First-principles data

With PBEsol, we obtain for TiCoSi in F-43m (remark: without LO-TO splitting) a maximum zone-center phonon frequency (no LO-TO splitting) of 320 cm^-1.
With TPSSh, we obtain for cubic CsLi<sub>3</sub>Se<sub>12</sub>Ta<sub>4</sub> in Im-3, no. 204 a strong-absorption onset (α = 10 μm⁻¹) of 0.236 eV, a spectral reflectance at 589 nm of 50.53 %, a refractive index at a wavelength of 589 nm of 3.458, an optical constant k at λ = 589 nm of 2.844, a refractive index at a wavelength of 193 nm of 2.013 and an optical constant k at λ = 193 nm of 0.968.